DFT results

clean InN(0001)-2×2 with In adatoms, neutral S atom on N's site, 1.30 nm² cell by r2SCAN+rVV10 (remark: the polar slab has an unscreened field) => d_mean of the S–host bonds, S in the 2nd atomic layer 2.65 Å, d̄_S-host, fourth atomic layer 2.52 Å, average S–host bond length for S in the sixth atomic layer 2.49 Å